Calculated properties

B adatom on Rh(111) precovered with 23.8 B atoms per nm², slab area 1.01 × 10⁻¹⁴ cm² per cell / rev-vdW-DF2 (remark: the surface itself rearranges; the layer has a lower arrangement that the search missed) / shortest bond from adsorbate B to surface B: 1.80 Å / shortest bond from adsorbate B to surface Rh: 2.03 Å